Task: estimate the harmonic transition-state theory on r²SCAN+rVV10//rev-vdW-DF2 result for the elementary step cyclo[C(C(C)(CH₂))CCHC(CH₃)(O)CHCH]* -> cyclo[C(C(C)(CH₂))CCC(CH₃)(O)CHCH]* + H* on the Ru(10-11) surface (remark: the same calculation in rev-vdW-DF2 missed its lab check on barriers).
Answer: log10 kf(200 °C) in s⁻¹ 7.8, log10 kf(300 °C) in s⁻¹ 8.8, log10 kf(400 °C) in s⁻¹ 9.5 and log10 of the reverse rate constant in s⁻¹ at 300 °C, per site at unit coverages 6.4

Q: What does harmonic transition-state theory on rev-vdW-DF2 give for the step HBr* + O* → OH* + Br* on the (110) facet of Mo (remark: this method missed its lab check on barriers)?
A: The lg(kf/s⁻¹) at 200 °C, site-normalised, unit coverages is 12.1, the lg(kf/s⁻¹) at 300 °C, site-normalised, unit coverages is 12.1, the lg(kf/s⁻¹) at 400 °C, site-normalised, unit coverages is 12.1 and the log10 of the reverse rate constant in s⁻¹ at 300 °C, per site at unit coverages is 1.1.